| Crystal | Symmetry | Theory | Result |
|---|---|---|---|
| La2Y2Rh3 | I213 | DFT-r2SCAN | field gradient Vzz (La) -6.11 ×10²¹ V/m²; field gradient's asymmetry (La) 0.00; quadrupole coupling size (La) 30.4 MHz; highest NQR line (La) 6.52 MHz; field gradient Vzz (Y) 0.61 ×10²¹ V/m²; field gradient's asymmetry (Y) 0.00 |
| NbRh3Zn2 | Cmmm | DFT-r2SCAN | mean Bader charge (Nb) 1.47 e; mean Bader charge (Rh) -0.74 e; mean Bader charge (Zn) 0.37 e |
| YCu₂Se₃ | C2/m | DFT-r2SCAN | mean Bader basin volume (Y) 15.2 Å³; mean Bader basin volume (Cu) 14.3 Å³; mean Bader basin volume (Se) 31.4 Å³ |
| C₁₀H₁₀Br₂CdN₂ | Pnnm | r2SCAN+rVV10 | field gradient Vzz (N) -7.01 ×10²¹ V/m²; field gradient's asymmetry (N) 0.23; quadrupole coupling size (N) 3.47 MHz; highest NQR line (N) 2.80 MHz; field gradient Vzz (Cd) -9.70 ×10²¹ V/m²; field gradient's asymmetry (Cd) 0.06 |